{"formula": "TiFeRhAl intermetallic", "sg": "F-43m", "xc": "r²SCAN shifted to the HSE06 gap", "589 nm absorption coefficient due to k-conserving transitions [per μm]": 48, "ideal solar cell efficiency η (thickness L = 0.5 μm, direct absorption) [%]": 32.9}
{"formula": "BaSr2CdBr8 (barium strontium cadmium bromide)", "sg": "P2/m", "xc": "r²SCAN+rVV10 shifted to the HSE06 gap", "energy at which direct absorption first reaches 1 per micrometre [eV]": 4.56, "theoretical offset of the absorption onset above the band gap [eV]": 0.16, "energy at which direct absorption first reaches 10 per micrometre [eV]": 5.18, "589 nm absorption coefficient due to k-conserving transitions [per μm]": 0.00, "ideal solar cell efficiency η (thickness L = 0.5 μm, direct absorption) [%]": 0.0}
{"formula": "Ra3MnN3 (radium manganese nitride)", "sg": "P6_3/m", "xc": "hybrid DFT (HSE06)", "theoretical E_gap [eV]": 0.00}
{"formula": "CuMo2SbO8", "sg": "C2/c", "xc": "r²SCAN shifted to the HSE06 gap", "theoretical offset of the absorption onset above the band gap [eV]": 0.08, "energy at which direct absorption first reaches 10 per micrometre [eV]": 1.74, "589 nm absorption coefficient due to k-conserving transitions [per μm]": 23, "ideal solar cell efficiency η (thickness L = 0.5 μm, direct absorption) [%]": 28.7}
{"formula": "Fe3B (triiron boride)", "sg": "Cmcm", "xc": "DFT (r2SCAN)", "density of electronic states at εF [per eV per atom]": 0.38}
{"formula": "WRhIr4 intermetallic", "sg": "Cmmm", "xc": "DFT (r2SCAN)", "n(W 5d) per atom summed over filled states": 4.8, "W 5d-band center vs. EF (occupied states) [eV]": -3.98, "n(Rh 4d) per atom summed over filled states": 8.1, "Rh 4d-band center vs. EF (occupied states) [eV]": -3.70, "n(Ir 5d) per atom summed over filled states": 7.9, "Ir 5d-band center vs. EF (occupied states) [eV]": -3.73}
{"formula": "V5Cu", "sg": "Cmmm", "xc": "DFT (r2SCAN)", "ΔHf [eV atom⁻¹]": 0.04}
{"formula": "RbLi2SeCl", "sg": "I4mm", "xc": "hybrid DFT (HSE06)", "theoretical E_gap [eV]": 3.91}
{"formula": "Ti2PdP2", "sg": "P63/mmc", "xc": "DFT (r2SCAN)", "ρλ figure of merit along the worst transport axis [×10⁻¹⁶ Ω m²]": 34.3}
{"formula": "AgSb2F11", "sg": "I4/mcm", "xc": "hybrid DFT (HSE06)", "theoretical smallest direct gap [eV]": 3.79, "theoretical Eg (with SOC) [eV]": 3.51, "theoretical minimum direct band gap with spin-orbit coupling [eV]": 3.57}
{"formula": "K4HfO4 (potassium hafnium oxide)", "sg": "P-1", "xc": "hybrid DFT (HSE06)", "theoretical smallest direct gap [eV]": 4.42, "theoretical Eg (with SOC) [eV]": 4.36, "theoretical minimum direct band gap with spin-orbit coupling [eV]": 4.42}
{"formula": "Cs2RhO3 (cesium rhodium oxide)", "sg": "Cmcm", "xc": "r²SCAN+rVV10", "maximum local spin magnetic moment μ_spin within a sphere [Bohr magnetons]": 0.42}
{"formula": "Ni3(O2)4", "sg": "R-3", "xc": "r²SCAN+U", "density of electronic states at εF [per eV per atom]": 0.32}
{"formula": "Hf8C3N2", "sg": "C2/m", "xc": "DFT (r2SCAN)", "N-site Vzz [×10²¹ V/m²]": -0.56, "N-site field-gradient asymmetry parameter": 0.80, "abs(CQ) for N [MHz]": 0.279, "highest zero-field quadrupole resonance frequency of the N nuclei [MHz]": 0.265}
{"formula": "C13H13FN2OS", "sg": "P-1", "xc": "r²SCAN+rVV10", "shear modulus of elasticity [GPa]": 5.5, "Young's modulus of elasticity [GPa]": 14.0, "Poisson's ratio (μ)": 0.27, "density [g/cm³]": 1.37, "bulk modulus of elasticity [GPa]": 10.0, "A^U": 1.9}
{"formula": "SrAg12 intermetallic", "sg": "I4/mmm", "xc": "DFT (r2SCAN)", "n(Ag 4d) per atom summed over filled states": 9.9, "Ag 4d-band center vs. EF (occupied states) [eV]": -4.77}